Formula & System & Method & Remark & Cu 2p3/2 binding energy (referenced to the Fermi level, calibrated to one measured line) [eV] & Cu 2p3/2 binding energy shift relative to the substrate peak [eV] \\
\hline
bare Cu(111) & surface Cu atom (bonded to 9 Cu, and to Ti of the adsorbate; level with the adsorbate-free surface's top heavy atom; Cu-Cu 2.46 to 2.54 Å, Cu-adsorbate Ti 2.61 Å; one of 2 alike) beside the adsorbed product of the step Ti(NMe2)3* → Ti(NMe2)2* + NMe2* (earlier: Ti(NMe2)4 dissociates at its bond to NMe2), coverage 1.14 per nm² & PBEsol ΔSCF on r²SCAN+rVV10 geometries & its lab check passed, but had no case like this; the product may have lower forms & 932.80 & -0.01 \\